With mBEEF, we obtain for Ni₅Ta in Cmmm ((001)-plane biaxial strain: -2.25%, cell clamped out of plane) a near-Fermi-level density of states (DOS, window half-width ≈ 0.2 eV) of 0.785 states/eV per atom.

Calculations on HgZrSe₂ in R3m with r2SCAN yield a harmonic mean of the directional hole effective masses of 1.033 m0.